Relaxed structures from a DFT study of these cases:
- bis(ethylcyclopentadienyl)ruthenium adsorbed on a full inhibitor layer of butylsilane (bound by SiH3(nBu) → SiC4H11* + ½ H2; 6.1 per nm²) on bare Cu(111)
- the reaction Ru(EtCp)2 → C14H17Ru* + H* (by C-H scission; Ru(EtCp)2 = bis(ethylcyclopentadienyl)ruthenium) at a full inhibitor layer of butylsilane (bound by SiH3(nBu) → SiC4H11* + ½ H2; 6.1 per nm²) on bare Cu(111)
- the reaction Ru(EtCp)2 → Ru(EtCp)* + EtCp* (Ru(EtCp)2 = bis(ethylcyclopentadienyl)ruthenium) at a full inhibitor layer of butylsilane (bound by SiH3(nBu) → SiC4H11* + ½ H2; 6.1 per nm²) on bare Cu(111)
- the reaction [C4H10Si]H* + Ru(EtCp)2 → [C4H10Si]Ru(EtCp)* + EtCpH (Ru(EtCp)2 = bis(ethylcyclopentadienyl)ruthenium) at a full inhibitor layer of butylsilane (bound by SiH3(nBu) → SiC4H11* + ½ H2; 6.1 per nm²) on bare Cu(111)
- bis(ethylcyclopentadienyl)ruthenium adsorbed on a full inhibitor layer of butylsilane (bound by SiH3(nBu) → SiC4H11* + ½ H2; 6.1 per nm²), less one molecule per cell, on bare Cu(111)
- the reaction Ru(EtCp)2 → C14H17Ru* + H* (by C-H scission; Ru(EtCp)2 = bis(ethylcyclopentadienyl)ruthenium) at a full inhibitor layer of butylsilane (bound by SiH3(nBu) → SiC4H11* + ½ H2; 6.1 per nm²), less one molecule per cell, on bare Cu(111)
- the reaction Ru(EtCp)2 → Ru(EtCp)* + EtCp* (Ru(EtCp)2 = bis(ethylcyclopentadienyl)ruthenium) at a full inhibitor layer of butylsilane (bound by SiH3(nBu) → SiC4H11* + ½ H2; 6.1 per nm²), less one molecule per cell, on bare Cu(111)
- the reaction [C4H10Si]H* + Ru(EtCp)2 → [C4H10Si]Ru(EtCp)* + EtCpH (Ru(EtCp)2 = bis(ethylcyclopentadienyl)ruthenium) at a full inhibitor layer of butylsilane (bound by SiH3(nBu) → SiC4H11* + ½ H2; 6.1 per nm²), less one molecule per cell, on bare Cu(111)

They can include metastable forms and reference structures, such as a clean host or a free molecule. Learned potentials proposed many of the starting structures, and made any amorphous part.

A slab (C46Cu108H106RuSi8), relaxed in r2SCAN+rVV10 with the first 54 atoms held:
269
Lattice="13.0813 0 0 -6.5407 11.3288 0 0 0 32.5" pbc="T T F"
Cu 2.907 0 6
Cu 7.267 0 6
Cu 11.628 0 6
Cu 0.727 1.259 6
Cu 5.087 1.259 6
Cu 9.448 1.259 6
Cu -1.454 2.518 6
Cu 2.907 2.518 6
Cu 7.267 2.518 6
Cu 0.727 3.776 6
Cu 5.087 3.776 6
Cu 9.448 3.776 6
Cu -1.454 5.035 6
Cu 2.907 5.035 6
Cu 7.267 5.035 6
Cu -3.634 6.294 6
Cu 0.727 6.294 6
Cu 5.087 6.294 6
Cu -1.454 7.553 6
Cu 2.907 7.553 6
Cu 7.267 7.553 6
Cu -3.634 8.811 6
Cu 0.727 8.811 6
Cu 5.087 8.811 6
Cu -5.814 10.07 6
Cu -1.453 10.07 6
Cu 2.907 10.07 6
Cu 1.454 0 8.056
Cu 5.814 0 8.056
Cu 10.174 0 8.056
Cu -0.727 1.259 8.056
Cu 3.634 1.259 8.056
Cu 7.994 1.259 8.056
Cu 1.454 2.518 8.056
Cu 5.814 2.518 8.056
Cu 10.174 2.518 8.056
Cu -0.727 3.776 8.056
Cu 3.634 3.776 8.056
Cu 7.994 3.776 8.056
Cu -2.907 5.035 8.056
Cu 1.454 5.035 8.056
Cu 5.814 5.035 8.056
Cu -0.727 6.294 8.056
Cu 3.634 6.294 8.056
Cu 7.994 6.294 8.056
Cu -2.907 7.553 8.056
Cu 1.454 7.553 8.056
Cu 5.814 7.553 8.056
Cu -5.087 8.811 8.056
Cu -0.727 8.811 8.056
Cu 3.634 8.811 8.056
Cu -2.907 10.07 8.056
Cu 1.454 10.07 8.056
Cu 5.814 10.07 8.056
Cu 2.178 1.253 10.055
Cu 6.546 1.252 10.074
Cu 10.903 1.254 10.085
Cu -0.02 2.513 10.123
Cu 4.344 2.51 10.104
Cu 8.703 2.51 10.124
Cu 2.161 3.758 10.108
Cu 6.521 3.765 10.111
Cu 10.875 3.763 10.118
Cu 0.012 5.03 10.092
Cu 4.376 5.033 10.087
Cu 8.734 5.03 10.094
Cu -2.201 6.291 10.121
Cu 2.163 6.285 10.126
Cu 6.523 6.291 10.122
Cu -0.018 7.538 10.12
Cu 4.343 7.537 10.123
Cu 8.704 7.543 10.123
Cu -2.164 8.801 10.088
Cu 2.194 8.802 10.091
Cu 6.554 8.802 10.089
Cu -4.378 10.072 10.107
Cu -0.02 10.069 10.113
Cu 4.334 10.065 10.111
Cu -2.192 11.321 10.109
Cu 2.163 11.32 10.123
Cu 6.525 11.319 10.118
Cu 0.764 1.253 12.119
Cu 5.127 1.259 12.121
Cu 9.479 1.253 12.145
Cu -1.444 5.023 12.101
Cu 2.927 4.986 12.105
Cu 7.271 5.007 12.107
Cu -3.619 8.845 12.1
Cu 0.73 8.827 12.096
Cu 5.099 8.814 12.1
Cu 2.911 0.026 12.164
Cu 7.265 0.014 12.184
Cu -1.44 2.527 12.185
Cu 2.915 2.483 12.171
Cu 7.262 2.499 12.178
Cu 0.748 3.746 12.174
Cu 5.079 3.731 12.173
Cu 9.442 3.744 12.198
Cu -3.638 6.318 12.193
Cu 0.728 6.309 12.2
Cu 5.089 6.299 12.201
Cu -1.454 7.535 12.193
Cu 2.907 7.523 12.189
Cu 7.266 7.533 12.194
Cu -5.797 10.093 12.175
Cu -1.46 10.107 12.183
Cu 2.904 10.099 12.196
Cu 5.096 11.313 12.16
H 2.167 1.252 13.134
Si -0.172 4.958 14.033
Si -2.37 8.839 14.042
Si 1.973 8.792 14.034
Si 6.369 8.876 14.037
Si 10.827 1.246 14.081
H 0.834 3.786 14.088
Si 4.181 4.994 14.051
Si 8.514 5.043 14.051
H 0.81 6.136 14.13
H -3.555 6.206 14.103
H 5.14 6.205 14.094
H -1.407 7.64 14.121
H 3.004 7.648 14.093
H -5.719 10.057 14.1
Si 6.292 1.257 14.177
H -1.279 2.419 14.186
H 5.205 3.89 14.249
H 9.502 3.878 14.169
H 7.351 7.705 14.153
H -1.335 9.959 14.157
H 2.938 9.979 14.158
H 11.819 0.112 14.275
H 7.189 0.086 14.502
H 7.166 2.412 14.582
H 4.116 0.47 15.041
C 4.869 1.154 15.442
H 4.382 2.136 15.485
H 9.108 0.444 15.642
H 9.182 2.187 15.647
H -1.809 4.091 15.636
H 2.477 5.884 15.588
H 4.792 7.958 15.641
H -4.121 8.088 15.592
C 5.385 8.88 15.646
H 0.272 9.493 15.644
H 4.659 9.697 15.592
C 9.807 1.288 15.666
H 2.614 4.145 15.736
H 6.883 4.286 15.72
C -1.122 4.943 15.664
C 3.203 5.069 15.663
C 7.587 5.124 15.696
H -1.759 5.835 15.66
H 6.973 6.032 15.679
H 0.476 7.758 15.673
C 1.03 8.704 15.666
C -3.334 8.846 15.663
H -3.852 9.812 15.734
H 1.002 1.184 16.254
C 5.307 0.708 16.843
H 4.699 6.136 16.814
H -1.956 7.654 16.836
H -0.561 11.174 16.762
C 10.64 1.247 16.946
H 0.349 3.997 16.942
C -0.276 4.9 16.937
C 8.472 5.105 16.941
C 4.076 5.239 16.904
H 9.188 5.935 16.907
H 2.659 8.048 16.927
C -2.48 8.615 16.908
C 1.891 8.829 16.92
C 6.195 8.978 16.939
H 2.438 9.78 16.904
H 11.27 0.348 16.957
H 11.336 2.095 16.974
H 9.08 4.192 16.952
H 4.78 4.404 16.975
H 0.422 5.746 16.953
H 6.939 8.173 16.981
H -1.697 9.374 16.965
H 6.77 9.914 16.956
H 2.625 1.622 17.051
H 6.896 2.134 17.133
C 1.584 1.347 17.155
H 4.429 0.355 17.403
C 5.999 1.787 17.662
H 5.328 2.65 17.736
H 9.048 0.425 18.118
H -1.815 5.811 18.115
H 2.599 6.195 18.139
H 4.711 7.961 18.099
H 4.546 9.695 18.117
C 9.749 1.265 18.183
H 9.127 2.168 18.158
H -1.809 4.07 18.196
H 6.925 4.37 18.233
H 2.58 4.451 18.213
C -1.148 4.945 18.188
C 7.656 5.185 18.228
C 3.252 5.316 18.185
H 7.068 6.111 18.218
H -4.041 7.845 18.171
H 0.499 7.802 18.193
C -3.305 8.657 18.189
C 1.06 8.745 18.198
C 5.288 8.89 18.163
H 0.303 9.536 18.18
H -3.882 9.588 18.193
H 0.205 0.519 18.546
C 0.937 1.336 18.482
H 0.31 2.24 18.617
H 7.024 0.449 19.031
C 6.355 1.312 19.063
C 4.105 5.367 19.446
H 4.796 6.213 19.424
H -1.819 7.674 19.434
C -2.452 8.566 19.447
C 10.514 1.204 19.494
H 9.064 4.183 19.543
C -0.373 5.017 19.496
C 8.501 5.12 19.494
H 0.304 5.877 19.511
H 9.224 5.938 19.534
H 2.625 8.056 19.542
C 1.881 8.854 19.476
C 6.02 8.945 19.496
H -1.797 9.436 19.536
H 2.418 9.806 19.52
H 11.097 0.282 19.574
H 5.455 1.017 19.607
C 1.896 1.251 19.632
H 11.219 2.035 19.573
H 6.854 2.095 19.641
H 4.703 4.458 19.553
H 6.804 8.183 19.553
H 0.231 4.121 19.664
H 6.491 9.917 19.651
H 2.511 3.378 19.947
H -4.569 10.392 20.09
C 2.623 2.341 20.213
C 2.333 0.058 20.291
H -1.054 5.117 20.345
H 3.49 5.468 20.345
H 5.333 8.779 20.33
H 9.842 1.25 20.355
H 7.878 5.181 20.389
H -3.066 8.521 20.35
H 1.243 8.792 20.361
C 3.495 1.823 21.219
C 3.314 0.406 21.267
H -1.157 2.725 21.554
Ru 1.44 1.39 21.773
H 4.175 2.397 21.83
H -2.713 11.049 21.924
H 11.927 0.058 21.994
C -0.532 2.195 22.255
H 0.353 4.757 22.301
C 12.548 0.787 22.492
H 2.786 4.286 22.664
C 0.442 2.806 23.11
C 0.699 4.277 23.221
C 0.442 0.515 23.5
C 2.154 4.648 23.476
H 2.271 5.731 23.551
C 1.04 1.757 23.88
H -5.85 10.872 23.897
H 0.074 4.679 24.028
H 2.523 4.211 24.406
H 1.824 1.877 24.613

A slab (C32Cu108H88Si8), relaxed in r2SCAN+rVV10 with the first 54 atoms held:
236
Lattice="13.0813 0 0 -6.5407 11.3288 0 0 0 27.5" pbc="T T F"
Cu 2.907 0 6
Cu 7.267 0 6
Cu 11.628 0 6
Cu 0.727 1.259 6
Cu 5.087 1.259 6
Cu 9.448 1.259 6
Cu -1.454 2.518 6
Cu 2.907 2.518 6
Cu 7.267 2.518 6
Cu 0.727 3.776 6
Cu 5.087 3.776 6
Cu 9.448 3.776 6
Cu -1.454 5.035 6
Cu 2.907 5.035 6
Cu 7.267 5.035 6
Cu -3.634 6.294 6
Cu 0.727 6.294 6
Cu 5.087 6.294 6
Cu -1.454 7.553 6
Cu 2.907 7.553 6
Cu 7.267 7.553 6
Cu -3.634 8.811 6
Cu 0.727 8.811 6
Cu 5.087 8.811 6
Cu -5.814 10.07 6
Cu -1.453 10.07 6
Cu 2.907 10.07 6
Cu 1.454 0 8.055
Cu 5.814 0 8.055
Cu 10.174 0 8.055
Cu -0.727 1.259 8.055
Cu 3.634 1.259 8.055
Cu 7.994 1.259 8.055
Cu 1.454 2.518 8.055
Cu 5.814 2.518 8.055
Cu 10.174 2.518 8.055
Cu -0.727 3.776 8.055
Cu 3.634 3.776 8.055
Cu 7.994 3.776 8.055
Cu -2.907 5.035 8.055
Cu 1.454 5.035 8.055
Cu 5.814 5.035 8.055
Cu -0.727 6.294 8.055
Cu 3.634 6.294 8.055
Cu 7.994 6.294 8.055
Cu -2.907 7.553 8.055
Cu 1.454 7.553 8.055
Cu 5.814 7.553 8.055
Cu -5.087 8.811 8.055
Cu -0.727 8.811 8.055
Cu 3.634 8.811 8.055
Cu -2.907 10.07 8.055
Cu 1.454 10.07 8.055
Cu 5.814 10.07 8.055
Cu 2.18 1.251 10.081
Cu 6.545 1.251 10.081
Cu 10.902 1.254 10.09
Cu -0.028 2.522 10.116
Cu 4.36 2.513 10.09
Cu 8.699 2.51 10.121
Cu 2.159 3.771 10.1
Cu 6.519 3.765 10.114
Cu 10.87 3.761 10.118
Cu 0.012 5.03 10.092
Cu 4.375 5.03 10.092
Cu 8.731 5.03 10.095
Cu -2.201 6.291 10.117
Cu 2.164 6.286 10.128
Cu 6.522 6.291 10.12
Cu -0.018 7.538 10.118
Cu 4.341 7.536 10.119
Cu 8.705 7.542 10.126
Cu -2.166 8.802 10.092
Cu 2.191 8.801 10.094
Cu 6.554 8.802 10.089
Cu -4.381 10.057 10.101
Cu -0.021 10.066 10.117
Cu 4.329 10.065 10.112
Cu -2.178 11.316 10.094
Cu 2.159 11.319 10.119
Cu 6.515 11.306 10.112
Cu 2.915 0.02 12.113
Cu 0.751 1.249 12.085
Cu 5.101 1.257 12.131
Cu 9.463 1.251 12.139
Cu 2.917 2.482 12.116
Cu -1.444 5.019 12.09
Cu 2.928 4.991 12.111
Cu 7.267 5.007 12.107
Cu -3.614 8.838 12.111
Cu 0.729 8.823 12.103
Cu 5.096 8.813 12.089
Cu 7.254 0.014 12.184
Cu -1.446 2.527 12.191
Cu 7.251 2.495 12.18
Cu 0.765 3.717 12.191
Cu 5.076 3.73 12.185
Cu 9.434 3.739 12.198
Cu -3.636 6.313 12.195
Cu 0.729 6.301 12.19
Cu 5.089 6.301 12.198
Cu -1.452 7.531 12.186
Cu 2.907 7.525 12.194
Cu 7.269 7.535 12.187
Cu -5.781 10.115 12.194
Cu -1.462 10.104 12.194
Cu 2.894 10.099 12.196
Cu 5.089 11.307 12.165
H 0.825 3.771 14.05
Si -0.182 4.959 14.014
Si 8.507 5.04 14.049
Si 1.972 8.791 14.043
Si 6.353 8.868 14.015
H -5.736 10.072 14.048
Si 10.78 1.241 14.073
Si 4.186 5.01 14.058
H 0.814 6.123 14.123
H -3.554 6.198 14.096
H 5.149 6.212 14.113
H -1.391 7.629 14.142
H 3.007 7.647 14.082
H 7.358 7.716 14.139
Si -2.355 8.82 14.054
H 11.781 0.105 14.239
Si 6.285 1.253 14.183
H -1.31 2.409 14.156
H 9.491 3.871 14.167
H -1.336 9.951 14.185
H 2.934 9.977 14.176
H 5.198 3.893 14.252
H 7.18 0.089 14.532
H 7.16 2.414 14.572
H 4.118 0.474 15.061
C 4.865 1.168 15.456
H 4.377 2.149 15.489
H -1.84 4.116 15.611
H 2.481 5.886 15.608
H -4.099 8.047 15.607
C 5.405 8.876 15.648
H 4.666 9.683 15.606
H 9.134 0.445 15.72
C 9.831 1.291 15.705
H 9.206 2.191 15.706
H 2.608 4.145 15.714
H 6.901 4.287 15.741
C -1.12 4.939 15.651
C 3.202 5.065 15.67
C 7.596 5.132 15.703
H -1.719 5.857 15.671
H 6.973 6.033 15.684
H 0.485 7.74 15.685
H 4.826 7.945 15.663
C 1.052 8.678 15.688
C -3.331 8.825 15.672
H 0.306 9.478 15.694
H -3.873 9.777 15.717
H -0.639 11.154 16.799
H 11.363 0.363 16.92
C 5.3 0.74 16.862
C 10.735 1.263 16.936
H 11.433 2.11 16.91
H 0.319 3.907 16.894
H 4.822 4.409 16.934
C -0.265 4.836 16.913
C 8.491 5.13 16.942
C 4.067 5.201 16.922
H 0.47 5.649 16.94
H 9.203 5.964 16.897
H 4.635 6.139 16.887
H -1.974 7.664 16.894
H 2.686 7.973 16.925
H 6.999 8.192 16.943
C -2.481 8.637 16.927
C 1.929 8.766 16.936
C 6.253 8.994 16.912
H -1.682 9.381 16.95
H 2.491 9.709 16.931
H 6.823 9.932 16.895
H 9.102 4.22 16.959
H 7.022 2.018 17.082
H 4.41 0.478 17.452
C 6.097 1.787 17.626
H 5.518 2.716 17.653
H -1.848 4.07 18.147
H 4.652 9.738 18.137
H 9.245 0.45 18.248
C 9.937 1.301 18.235
H 9.304 2.196 18.239
H 2.652 4.234 18.217
C -1.111 4.88 18.182
C 3.255 5.148 18.211
C 7.683 5.218 18.234
H -1.695 5.807 18.186
H 2.538 5.978 18.213
H 7.085 6.138 18.218
H 0.543 7.736 18.216
H -4.048 7.946 18.225
H 4.831 8.004 18.181
C -3.293 8.741 18.213
C 1.111 8.675 18.221
C 5.401 8.94 18.177
H 0.36 9.472 18.217
H -3.853 9.683 18.207
H 6.961 4.396 18.255
C 6.422 1.355 19.049
H 7.019 0.439 19.059
H 11.424 0.374 19.513
C 10.81 1.278 19.482
H 11.486 2.136 19.502
H 0.291 3.861 19.488
H 4.782 4.339 19.525
C -0.295 4.784 19.463
C 4.113 5.202 19.469
C 8.539 5.178 19.494
H 0.406 5.618 19.549
H 9.261 5.998 19.513
H 4.738 6.099 19.489
H -1.853 7.741 19.501
H 2.694 7.969 19.533
C -2.437 8.666 19.47
C 1.95 8.768 19.488
C 6.209 9.052 19.462
H -1.728 9.497 19.509
H 2.49 9.719 19.534
H 6.791 9.978 19.481
H 5.507 1.157 19.615
H 6.987 2.122 19.586
H 9.105 4.244 19.555
H 6.914 8.221 19.559
H -0.939 4.796 20.345
H 5.561 9.044 20.341
H 10.209 1.305 20.393
H 3.496 5.206 20.37
H 7.924 5.254 20.394
H -3.048 8.705 20.374
H 1.327 8.696 20.382

A slab (C46Cu108H106RuSi8, net moment 1 μB), relaxed in r2SCAN+rVV10 with the first 54 atoms held:
269
Lattice="13.0813 0 0 -6.5407 11.3288 0 0 0 32.5" pbc="T T F"
Cu 2.907 0 6
Cu 7.267 0 6
Cu 11.628 0 6
Cu 0.727 1.259 6
Cu 5.087 1.259 6
Cu 9.448 1.259 6
Cu -1.454 2.518 6
Cu 2.907 2.518 6
Cu 7.267 2.518 6
Cu 0.727 3.776 6
Cu 5.087 3.776 6
Cu 9.448 3.776 6
Cu -1.454 5.035 6
Cu 2.907 5.035 6
Cu 7.267 5.035 6
Cu -3.634 6.294 6
Cu 0.727 6.294 6
Cu 5.087 6.294 6
Cu -1.454 7.553 6
Cu 2.907 7.553 6
Cu 7.267 7.553 6
Cu -3.634 8.811 6
Cu 0.727 8.811 6
Cu 5.087 8.811 6
Cu -5.814 10.07 6
Cu -1.453 10.07 6
Cu 2.907 10.07 6
Cu 1.454 0 8.056
Cu 5.814 0 8.056
Cu 10.174 0 8.056
Cu -0.727 1.259 8.056
Cu 3.634 1.259 8.056
Cu 7.994 1.259 8.056
Cu 1.454 2.518 8.056
Cu 5.814 2.518 8.056
Cu 10.174 2.518 8.056
Cu -0.727 3.776 8.056
Cu 3.634 3.776 8.056
Cu 7.994 3.776 8.056
Cu -2.907 5.035 8.056
Cu 1.454 5.035 8.056
Cu 5.814 5.035 8.056
Cu -0.727 6.294 8.056
Cu 3.634 6.294 8.056
Cu 7.994 6.294 8.056
Cu -2.907 7.553 8.056
Cu 1.454 7.553 8.056
Cu 5.814 7.553 8.056
Cu -5.087 8.811 8.056
Cu -0.727 8.811 8.056
Cu 3.634 8.811 8.056
Cu -2.907 10.07 8.056
Cu 1.454 10.07 8.056
Cu 5.814 10.07 8.056
Cu 2.178 1.253 10.055
Cu 6.546 1.252 10.074
Cu 10.903 1.254 10.086
Cu -0.02 2.513 10.123
Cu 4.344 2.51 10.104
Cu 8.703 2.51 10.124
Cu 2.161 3.758 10.108
Cu 6.521 3.764 10.11
Cu 10.875 3.762 10.118
Cu 0.012 5.03 10.091
Cu 4.376 5.033 10.087
Cu 8.734 5.03 10.094
Cu -2.201 6.291 10.121
Cu 2.163 6.284 10.126
Cu 6.523 6.291 10.122
Cu -0.018 7.538 10.12
Cu 4.343 7.537 10.123
Cu 8.704 7.544 10.123
Cu -2.164 8.801 10.088
Cu 2.194 8.802 10.091
Cu 6.554 8.802 10.088
Cu -4.378 10.072 10.107
Cu -0.02 10.069 10.112
Cu 4.334 10.065 10.111
Cu -2.192 11.321 10.11
Cu 2.163 11.32 10.122
Cu 6.525 11.319 10.118
Cu 0.764 1.253 12.119
Cu 5.127 1.259 12.121
Cu 9.479 1.253 12.144
Cu -1.444 5.023 12.101
Cu 2.927 4.986 12.105
Cu 7.271 5.007 12.107
Cu -3.619 8.845 12.1
Cu 0.73 8.827 12.096
Cu 5.099 8.814 12.099
Cu 2.911 0.026 12.164
Cu 7.265 0.014 12.184
Cu -1.44 2.528 12.186
Cu 2.915 2.483 12.171
Cu 7.262 2.499 12.178
Cu 0.748 3.747 12.175
Cu 5.079 3.73 12.173
Cu 9.442 3.744 12.198
Cu -3.638 6.318 12.193
Cu 0.729 6.309 12.2
Cu 5.089 6.299 12.201
Cu -1.453 7.534 12.193
Cu 2.907 7.523 12.189
Cu 7.267 7.533 12.194
Cu -5.797 10.093 12.176
Cu -1.46 10.108 12.183
Cu 2.904 10.099 12.196
Cu 5.097 11.313 12.161
H 2.166 1.252 13.135
Si -0.174 4.96 14.032
Si 4.182 4.995 14.05
Si -2.37 8.838 14.041
Si 1.972 8.792 14.033
Si 6.367 8.874 14.037
Si 10.824 1.246 14.08
H 0.832 3.789 14.089
Si 8.513 5.043 14.05
H 0.809 6.137 14.132
H -3.556 6.206 14.105
H 5.141 6.206 14.096
H -1.407 7.639 14.123
H 3.003 7.648 14.094
H -5.722 10.055 14.102
Si 6.294 1.256 14.176
H -1.282 2.419 14.185
H 9.501 3.878 14.171
H 7.35 7.704 14.156
H -1.336 9.958 14.16
H 2.936 9.979 14.16
H 11.818 0.112 14.275
H 5.204 3.89 14.253
H 7.19 0.086 14.506
H 7.166 2.411 14.586
H 4.119 0.468 15.04
C 4.871 1.153 15.443
H 4.384 2.135 15.485
H 9.108 0.444 15.644
H 9.182 2.187 15.648
H -1.811 4.092 15.636
H 2.477 5.886 15.588
H 4.789 7.958 15.641
H -4.121 8.086 15.592
C 5.383 8.879 15.646
H 0.27 9.492 15.644
H 4.657 9.697 15.593
C 9.807 1.288 15.667
H 2.613 4.148 15.733
H 6.882 4.286 15.72
C -1.124 4.945 15.663
C 3.203 5.07 15.662
C 7.586 5.124 15.696
H -1.761 5.837 15.66
H 6.972 6.032 15.679
H 0.476 7.758 15.673
C 1.029 8.704 15.666
C -3.334 8.845 15.663
H -3.853 9.81 15.731
H 1.013 1.192 16.255
C 5.309 0.707 16.844
H 4.698 6.136 16.814
H -1.957 7.654 16.837
H -0.558 11.174 16.762
C 10.64 1.247 16.946
H 0.348 4.001 16.942
C -0.278 4.903 16.936
C 8.472 5.104 16.941
C 4.075 5.238 16.905
H 9.188 5.934 16.907
H 2.659 8.049 16.927
C -2.481 8.615 16.908
C 1.89 8.829 16.921
C 6.193 8.975 16.939
H 2.436 9.78 16.904
H 11.27 0.348 16.958
H 11.335 2.096 16.974
H 9.08 4.191 16.952
H 4.78 4.404 16.974
H 0.419 5.749 16.953
H 6.936 8.17 16.981
H -1.697 9.373 16.965
H 6.767 9.911 16.958
H 2.628 1.652 17.055
H 6.897 2.133 17.134
C 1.595 1.348 17.158
H 4.433 0.353 17.407
C 6 1.786 17.663
H 5.33 2.65 17.736
H 9.05 0.425 18.12
H -1.817 5.81 18.117
H 2.599 6.194 18.14
H 4.708 7.961 18.099
H 4.545 9.694 18.119
C 9.749 1.266 18.184
H 9.126 2.168 18.158
H -1.809 4.07 18.197
H 6.924 4.369 18.233
H 2.58 4.451 18.216
C -1.149 4.945 18.189
C 7.656 5.184 18.228
C 3.253 5.316 18.186
H 7.069 6.11 18.219
H -4.041 7.844 18.172
H 0.498 7.802 18.194
C -3.305 8.656 18.19
C 1.059 8.744 18.198
C 5.286 8.888 18.165
H 0.302 9.535 18.181
H -3.883 9.587 18.198
C 0.938 1.332 18.494
H 0.219 0.507 18.551
H 0.319 2.236 18.614
H 7.025 0.449 19.033
C 6.356 1.313 19.064
C 4.106 5.367 19.447
H 4.797 6.213 19.424
H -1.818 7.672 19.433
C -2.451 8.563 19.448
C 10.514 1.206 19.496
H 9.064 4.181 19.543
C -0.372 5.017 19.497
C 8.501 5.118 19.494
H 0.303 5.878 19.511
H 9.225 5.936 19.534
H 2.625 8.057 19.543
C 1.88 8.854 19.476
C 6.018 8.939 19.497
H -1.796 9.434 19.538
H 2.417 9.806 19.521
H 11.098 0.286 19.576
H 5.456 1.018 19.608
C 1.896 1.248 19.644
H 11.217 2.039 19.575
H 6.856 2.095 19.642
H 4.705 4.458 19.553
H 6.801 8.176 19.552
H 0.233 4.122 19.666
H 6.491 9.911 19.655
H 2.519 3.375 19.952
H -4.569 10.389 20.106
C 2.625 2.337 20.222
C 2.333 0.056 20.305
H -1.053 5.116 20.346
H 3.491 5.468 20.346
H 5.332 8.773 20.331
H 9.84 1.251 20.356
H 7.879 5.179 20.39
H -3.065 8.517 20.352
H 1.243 8.791 20.361
C 3.497 1.821 21.229
C 3.315 0.405 21.28
H -1.16 2.727 21.563
Ru 1.44 1.391 21.783
H 4.179 2.395 21.838
H -2.711 11.049 21.937
H 11.923 0.06 22.007
C -0.533 2.197 22.263
H 0.35 4.759 22.309
C 12.546 0.79 22.502
H 2.783 4.289 22.664
C 0.44 2.808 23.117
C 0.698 4.279 23.227
C 0.438 0.519 23.511
C 2.154 4.65 23.478
H 2.271 5.732 23.555
C 1.037 1.76 23.89
H -5.857 10.876 23.912
H 0.075 4.681 24.037
H 2.525 4.211 24.406
H 1.817 1.881 24.626
